DFT results

crystal & symmetry & case & method & remark & specific surface energy [J m⁻²] \\
\hline
L10 NiFe & P4/mmm & (101) surface, 8.2 Å film & revPBE & doubtful: it includes the strain energy of another functional's geometry & 1.97 \\